Q: What does r2SCAN meta-GGA give for an In atom (bonded to 6 O; 3.15 Å from the defect) at interstitial H (charge +1; as a hydroxyl; nearest metals Ga at 2.6 Å, In at 2.7 Å, In at 2.8 Å, In at 2.8 Å and Ga at 3.1 Å) in amorphous indium gallium oxide with an atomic In:Ga ratio of 2:1 (remark: not checked against measurements; a learned potential made the glass; without the cell's charged background, about 0.2 eV higher per unit of positive charge; with the core hole its sign may differ)?
A: The In 1s binding energy shift without final-state effects, relative to the In average in the defect-free film is 0.31 eV and the defect-induced initial-state shift in the In 1s binding energy of the same atom is 0.11 eV.

Q: What does r2SCAN meta-GGA give for an In atom (bonded to 5 O and 1 H; to 5 O without the defect; 1.91 Å from the defect) at interstitial H (charge -1; as H on metal; nearest metals Ga at 1.7 Å, In at 1.9 Å, Ga at 3.1 Å, Ga at 3.2 Å and In at 3.2 Å) in amorphous indium gallium oxide with an atomic In:Ga ratio of 1:2 (remark: not checked against measurements; a learned potential made the glass; usually not the lowest form at this charge; includes a lasting rearrangement of the glass; without the cell's charged background, about 0.2 eV higher per unit of positive charge; with the core hole its sign may differ)?
A: The In 1s binding energy shift without final-state effects, relative to the In average in the defect-free film is -0.36 eV and the defect-induced initial-state shift in the In 1s binding energy of the same atom is -0.24 eV.

Task: estimate the r2SCAN meta-GGA result for an In atom (bonded to 5 O; 3.70 Å from the defect) at interstitial H (charge -1; as H on metal; nearest metals Zn at 1.6 Å, In at 1.9 Å, In at 2.3 Å, Zn at 3.0 Å and Zn at 3.5 Å) in non-crystalline In–Ga–Zn oxide with [In]:[Ga]:[Zn] = 3:1:1 (remark: not checked against measurements; a learned potential made the glass; usually not the lowest form at this charge; without the cell's charged background, about 0.2 eV higher per unit of positive charge; with the core hole its sign may differ).
Answer: In 1s binding energy shift without final-state effects, relative to the In average in the defect-free film -0.14 eV and defect-induced initial-state shift in the In 1s binding energy of the same atom -0.09 eV

Q: What does r2SCAN meta-GGA give for an In atom (bonded to 6 O; 3.72 Å from the defect) at interstitial H (charge +1; as a hydroxyl; nearest metals Zn at 2.5 Å, In at 2.7 Å, Zn at 2.7 Å, In at 2.8 Å and In at 3.5 Å) in non-crystalline In–Ga–Zn oxide with [In]:[Ga]:[Zn] = 2:1:2 (remark: not checked against measurements; a learned potential made the glass; includes a lasting rearrangement of the glass; without the cell's charged background, about 0.2 eV higher per unit of positive charge; with the core hole its sign may differ)?
A: The In 1s binding energy shift without final-state effects, relative to the In average in the defect-free film is -0.19 eV and the defect-induced initial-state shift in the In 1s binding energy of the same atom is 0.12 eV.

Q: What does r2SCAN meta-GGA give for an In atom (bonded to 5 O and 1 H; to 6 O without the defect; 2.29 Å from the defect) at an O vacancy holding two H (charge +2; as one H on metal and a hydroxyl; the missing O was bonded to 2 In and 2 Ga; nearest metals Ga at 1.7 Å, In at 2.3 Å, In at 2.4 Å, Ga at 2.6 Å and In at 3.5 Å) in amorphous In-Ga-Zn oxide (In:Ga:Zn = 3:2:1) (remark: not checked against measurements; a learned potential made the glass; without the cell's charged background, about 0.2 eV higher per unit of positive charge; with the core hole its sign may differ)?
A: The In 1s binding energy shift without final-state effects, relative to the In average in the defect-free film is 0.67 eV and the defect-induced initial-state shift in the In 1s binding energy of the same atom is 0.55 eV.

Q: What does r2SCAN meta-GGA give for an In atom (bonded to 6 O; to 5 O without the defect; 3.83 Å from the defect) at an O vacancy (charge +2; the missing O was bonded to 3 In; nearest metals In at 2.7 Å, In at 2.7 Å, Ga at 2.8 Å, In at 2.9 Å and In at 3.2 Å) in amorphous indium gallium oxide with an atomic In:Ga ratio of 1:1 (remark: not checked against measurements; a learned potential made the glass; without the cell's charged background, about 0.2 eV higher per unit of positive charge; with the core hole its sign may differ)?
A: The In 1s binding energy shift without final-state effects, relative to the In average in the defect-free film is -0.37 eV and the defect-induced initial-state shift in the In 1s binding energy of the same atom is 0.04 eV.

Task: estimate the r2SCAN meta-GGA result for an In atom (with a share of the trapped electrons; neighbours O at 2.05, 2.20 and 2.29 Å; H at 1.79 Å; nearest metal In at 2.85 Å; 1.79 Å from the defect) at an O vacancy with one H 2.9 Å away (charge -1; as H on metal; the missing O was bonded to 3 In; the metals nearest to the vacant site are In at 1.9 Å, In at 1.9 Å, In at 2.0 Å, Zn at 2.9 Å and Ga at 3.5 Å) in InGaZnO<sub>4</sub> quenched into the amorphous state at 3 K ps⁻¹ (remark: not checked against measurements; a learned potential made the glass; metals trap two of the electrons, and in HSE06 such forms are almost never as stable as charge +1; includes a lasting rearrangement of the glass; without the cell's charged background, about 0.2 eV higher per unit of positive charge; with the core hole its sign may differ).
Answer: In 1s binding energy shift without final-state effects, relative to the In average in the defect-free film 0.47 eV and defect-induced initial-state shift in the In 1s binding energy of the same atom 0.20 eV

Task: estimate the r2SCAN meta-GGA result for an In atom (with a share of the trapped electrons; neighbours O at 2.13, 2.19 and 2.21 Å; nearest metal Ga at 2.80 Å; 4.32 Å from the defect) at interstitial H (charge -1; as a hydroxyl; nearest metals Ga at 2.3 Å, Zn at 2.6 Å, Ga at 2.6 Å, In at 2.8 Å and Zn at 2.9 Å) in amorphous In-Ga-Zn oxide (In:Ga:Zn = 1:4:1) (remark: not checked against measurements; a learned potential made the glass; metals trap two of the electrons, and in HSE06 such forms are almost never as stable as charge +1; includes a lasting rearrangement of the glass; without the cell's charged background, about 0.2 eV higher per unit of positive charge; with the core hole its sign may differ).
Answer: In 1s binding energy shift without final-state effects, relative to the In average in the defect-free film 0.03 eV and defect-induced initial-state shift in the In 1s binding energy of the same atom -0.56 eV

Task: estimate the r2SCAN meta-GGA result for an In atom (bonded to 5 O; to 6 O without the defect; 2.24 Å from the defect) at an O vacancy holding one H (charge +1; as H on metal; the missing O was bonded to 2 In, 1 Ga and 1 Zn; nearest metals Zn at 2.0 Å, In at 2.2 Å, In at 2.3 Å, Ga at 2.5 Å and In at 3.3 Å) in amorphous In-Ga-Zn oxide (In:Ga:Zn = 1:2:1) (remark: not checked against measurements; a learned potential made the glass; without the cell's charged background, about 0.2 eV higher per unit of positive charge; with the core hole its sign may differ).
Answer: In 1s binding energy shift without final-state effects, relative to the In average in the defect-free film 0.29 eV and defect-induced initial-state shift in the In 1s binding energy of the same atom 0.61 eV

Task: estimate the r2SCAN meta-GGA result for an In atom (bonded to 5 O; 3.48 Å from the defect) at interstitial H (charge -1; as a hydroxyl; nearest metals Zn at 2.3 Å, Zn at 2.6 Å, In at 2.7 Å, In at 2.9 Å and In at 2.9 Å) in amorphous In-Ga-Zn oxide (In:Ga:Zn = 5:1:6) (remark: not checked against measurements; a learned potential made the glass; it may ionize in a larger cell; metals trap two of the electrons, and in HSE06 such forms are almost never as stable as charge +1; includes a lasting rearrangement of the glass; without the cell's charged background, about 0.2 eV higher per unit of positive charge; with the core hole its sign may differ).
Answer: In 1s binding energy shift without final-state effects, relative to the In average in the defect-free film 0.04 eV and defect-induced initial-state shift in the In 1s binding energy of the same atom 0.08 eV

Q: What does r2SCAN meta-GGA give for an In atom (bonded to 6 O; 3.66 Å from the defect) at interstitial H (charge -1; as H on metal; nearest metals Zn at 1.9 Å, In at 2.0 Å, Zn at 2.1 Å, Zn at 2.8 Å and In at 3.3 Å) in amorphous indium zinc oxide with an atomic In:Zn ratio of 2:1 (remark: not checked against measurements; a learned potential made the glass; usually not the lowest form at this charge; without the cell's charged background, about 0.2 eV higher per unit of positive charge; with the core hole its sign may differ)?
A: The In 1s binding energy shift without final-state effects, relative to the In average in the defect-free film is 0.04 eV and the defect-induced initial-state shift in the In 1s binding energy of the same atom is -0.05 eV.

Q: What does r2SCAN meta-GGA give for an In atom (bonded to 5 O and 1 H; to 5 O without the defect; 2.07 Å from the defect) at an O vacancy with one H 2.5 Å away (charge -1; as H on metal; the missing O was bonded to 2 In and 1 Ga; the metals nearest to the vacant site are In at 1.4 Å, Ga at 1.6 Å, In at 2.2 Å, In at 3.2 Å and In at 3.5 Å) in amorphous In-Ga-Zn oxide (In:Ga:Zn = 10:1:1) (remark: not checked against measurements; a learned potential made the glass; metals trap two of the electrons, and in HSE06 such forms are almost never as stable as charge +1; without the cell's charged background, about 0.2 eV higher per unit of positive charge; with the core hole its sign may differ)?
A: The In 1s binding energy shift without final-state effects, relative to the In average in the defect-free film is -0.07 eV and the defect-induced initial-state shift in the In 1s binding energy of the same atom is 0.01 eV.

Q: What does r2SCAN meta-GGA give for an In atom (bonded to 6 O; 3.43 Å from the defect) at an O vacancy holding one H (charge +1; as H on metal; the missing O was bonded to 3 In and 1 Ga; nearest metals Ga at 1.8 Å, In at 2.2 Å, In at 2.3 Å, In at 2.8 Å and Ga at 3.4 Å) in amorphous indium gallium oxide with an atomic In:Ga ratio of 3:1 (remark: not checked against measurements; a learned potential made the glass; without the cell's charged background, about 0.2 eV higher per unit of positive charge; with the core hole its sign may differ)?
A: The In 1s binding energy shift without final-state effects, relative to the In average in the defect-free film is -0.02 eV and the defect-induced initial-state shift in the In 1s binding energy of the same atom is 0.05 eV.

Q: What does r2SCAN meta-GGA give for an In atom (bonded to 6 O; 3.64 Å from the defect) at an O vacancy holding one H (charge -1; as H on metal; the missing O was bonded to 3 In and 1 Zn; nearest metals In at 2.0 Å, In at 2.0 Å, Zn at 2.3 Å, In at 2.7 Å and Zn at 3.2 Å) in non-crystalline In–Ga–Zn oxide with [In]:[Ga]:[Zn] = 4:2:3 (remark: not checked against measurements; a learned potential made the glass; it may ionize in a larger cell; metals trap two of the electrons, and in HSE06 such forms are almost never as stable as charge +1; without the cell's charged background, about 0.2 eV higher per unit of positive charge; with the core hole its sign may differ)?
A: The In 1s binding energy shift without final-state effects, relative to the In average in the defect-free film is 0.06 eV and the defect-induced initial-state shift in the In 1s binding energy of the same atom is 0.03 eV.

Task: estimate the r2SCAN meta-GGA result for an In atom (bonded to 6 O; 3.85 Å from the defect) (the lower in shift of 2 such) at an O vacancy holding two H (charge 0; as two H on metals; the missing O was bonded to 3 In; nearest metals In at 1.9 Å, In at 2.1 Å, In at 2.3 Å, In at 3.1 Å and Ga at 3.4 Å) in non-crystalline In–Ga–Zn oxide with [In]:[Ga]:[Zn] = 2:1:1 (remark: not checked against measurements; a learned potential made the glass; with the core hole its sign may differ).
Answer: In 1s binding energy shift without final-state effects, relative to the In average in the defect-free film -0.39 eV and defect-induced initial-state shift in the In 1s binding energy of the same atom -0.02 eV

Task: estimate the r2SCAN meta-GGA result for an In atom (bonded to 6 O; 2.60 Å from the defect) at interstitial H (charge +1; as a hydroxyl; nearest metals Zn at 2.4 Å, Zn at 2.5 Å, Zn at 2.5 Å, In at 2.6 Å and Zn at 2.6 Å) in amorphous indium zinc oxide with an atomic In:Zn ratio of 1:2 (remark: not checked against measurements; a learned potential made the glass; without the cell's charged background, about 0.2 eV higher per unit of positive charge; with the core hole its sign may differ).
Answer: In 1s binding energy shift without final-state effects, relative to the In average in the defect-free film -0.13 eV and defect-induced initial-state shift in the In 1s binding energy of the same atom 0.22 eV

Q: What does r2SCAN meta-GGA give for an In atom (with a share of the trapped electrons; neighbours O at 2.13, 2.14 and 2.15 Å; nearest metal Zn at 2.65 Å; 4.02 Å from the defect) at interstitial H (charge -1; as a hydroxyl; nearest metals In at 2.5 Å, In at 2.6 Å, In at 2.6 Å, In at 2.8 Å and In at 2.9 Å) in amorphous indium zinc oxide with an atomic In:Zn ratio of 5:1 (remark: not checked against measurements; a learned potential made the glass; it may ionize in a larger cell; metals trap two of the electrons, and in HSE06 such forms are almost never as stable as charge +1; without the cell's charged background, about 0.2 eV higher per unit of positive charge; with the core hole its sign may differ)?
A: The In 1s binding energy shift without final-state effects, relative to the In average in the defect-free film is -0.01 eV and the defect-induced initial-state shift in the In 1s binding energy of the same atom is -0.02 eV.

Q: What does r2SCAN meta-GGA give for an In atom (bonded to 6 O; 2.86 Å from the defect) at interstitial H (charge -1; as a hydroxyl; nearest metals Zn at 2.4 Å, Zn at 2.4 Å, Zn at 2.6 Å, Zn at 2.8 Å and In at 2.9 Å) in amorphous indium zinc oxide with an atomic In:Zn ratio of 1:5 (remark: not checked against measurements; a learned potential made the glass; it may ionize in a larger cell; metals trap two of the electrons, and in HSE06 such forms are almost never as stable as charge +1; without the cell's charged background, about 0.2 eV higher per unit of positive charge; with the core hole its sign may differ)?
A: The In 1s binding energy shift without final-state effects, relative to the In average in the defect-free film is -0.03 eV and the defect-induced initial-state shift in the In 1s binding energy of the same atom is 0.09 eV.

Q: What does r2SCAN meta-GGA give for an In atom (bonded to 4 O; to 5 O without the defect; 3.81 Å from the defect) at an O vacancy (charge +2; the missing O was bonded to 3 In and 1 Zn; nearest metals In at 2.0 Å, Zn at 2.2 Å, In at 2.4 Å, In at 2.5 Å and In at 3.5 Å) in amorphous indium zinc oxide with an atomic In:Zn ratio of 1:1 (remark: not checked against measurements; a learned potential made the glass; without the cell's charged background, about 0.2 eV higher per unit of positive charge; with the core hole its sign may differ)?
A: The In 1s binding energy shift without final-state effects, relative to the In average in the defect-free film is 0.73 eV and the defect-induced initial-state shift in the In 1s binding energy of the same atom is 0.16 eV.

Q: What does r2SCAN meta-GGA give for an In atom (bonded to 6 O; 3.08 Å from the defect) at interstitial H (charge -1; as a hydroxyl; nearest metals In at 2.6 Å, In at 2.7 Å, In at 2.7 Å, In at 3.0 Å and In at 3.1 Å) in non-crystalline In–Ga–Zn oxide with [In]:[Ga]:[Zn] = 4:1:1 (remark: not checked against measurements; a learned potential made the glass; it may ionize in a larger cell; metals trap two of the electrons, and in HSE06 such forms are almost never as stable as charge +1; without the cell's charged background, about 0.2 eV higher per unit of positive charge; with the core hole its sign may differ)?
A: The In 1s binding energy shift without final-state effects, relative to the In average in the defect-free film is -0.37 eV and the defect-induced initial-state shift in the In 1s binding energy of the same atom is -0.09 eV.

Task: estimate the r2SCAN meta-GGA result for an In atom (bonded to 5 O; 3.67 Å from the defect) at interstitial H (charge +1; as a hydroxyl; nearest metals Ga at 2.5 Å, In at 2.7 Å, Zn at 2.7 Å, Zn at 2.7 Å and Zn at 2.9 Å) in non-crystalline In–Ga–Zn oxide with [In]:[Ga]:[Zn] = 1:1:2 (remark: not checked against measurements; a learned potential made the glass; without the cell's charged background, about 0.2 eV higher per unit of positive charge; with the core hole its sign may differ).
Answer: In 1s binding energy shift without final-state effects, relative to the In average in the defect-free film 0.12 eV and defect-induced initial-state shift in the In 1s binding energy of the same atom 0.01 eV

Task: estimate the r2SCAN meta-GGA result for an In atom (bonded to 5 O; 2.78 Å from the defect) at interstitial H (charge +1; as a hydroxyl; nearest metals Zn at 2.5 Å, In at 2.5 Å, In at 2.8 Å, In at 2.9 Å and Ga at 2.9 Å) in non-crystalline In–Ga–Zn oxide with [In]:[Ga]:[Zn] = 3:1:2 (remark: not checked against measurements; a learned potential made the glass; without the cell's charged background, about 0.2 eV higher per unit of positive charge; with the core hole its sign may differ).
Answer: In 1s binding energy shift without final-state effects, relative to the In average in the defect-free film 0.79 eV and defect-induced initial-state shift in the In 1s binding energy of the same atom 0.13 eV

Q: What does r2SCAN meta-GGA give for an In atom (bonded to 6 O; 2.61 Å from the defect) at interstitial H (charge -1; as a hydroxyl; nearest metals In at 2.6 Å, In at 2.7 Å, In at 2.7 Å, In at 2.8 Å and In at 2.9 Å) in amorphous In<sub>2</sub>O<sub>3</sub> (remark: not checked against measurements; a learned potential made the glass; it may ionize in a larger cell; metals trap two of the electrons, and in HSE06 such forms are almost never as stable as charge +1; includes a lasting rearrangement of the glass; without the cell's charged background, about 0.2 eV higher per unit of positive charge; with the core hole its sign may differ)?
A: The In 1s binding energy shift without final-state effects, relative to the In average in the defect-free film is -0.47 eV and the defect-induced initial-state shift in the In 1s binding energy of the same atom is -0.44 eV.